Calculated properties

When a F substitutional on O in Ba1 Mo1 O4 (No. 11) (site 2e at 0.36 0.25 0.01) is calculated with r²SCAN with HSE06 band edges (remark: further charges may be stable), the zero-phonon line (ZPL) for hole capture at q = 0 is 4.04 eV, the structural relaxation energy after a defect of charge 0 captures a hole is 1.15 eV, the mean phonon energy ħω for hole capture at q = 0 is 71 meV, the classical activation barrier to radiationless hole capture at a centre of charge 0 is 1.81 eV, the peak emission energy Eem for hole capture at charge 0 (if radiative) is 2.89 eV and the spectral width of the emission at T = 300 K (h⁺ capture, initial q = 0) is 0.72 eV.
When a C substitutional on O in Ba1 Mo4 O16 P2 (No. 121) (site 8i at 0.13 0.13 0.59, in the growth that favours it most) is calculated with r²SCAN with HSE06 band edges (remark: further charges may be stable), the energy of defect formation with the Fermi level at the gap centre is 3.65 eV.
We ran hybrid DFT (HSE06) on Ti on Hf's site in HfZrO4 (Pc) (an ordered alloy) (remark: shallow levels aren't counted) and found that its lowest stable net charge is -2 e.
When a dilute Pt impurity in 1T'-MoTe2 is calculated with r²SCAN+rVV10 (remark: it replaces Mo; with a chemical potential of -0.87 eV for the replaced atom), the solution energy referenced to the solute's elemental chemical potential is -0.31 eV.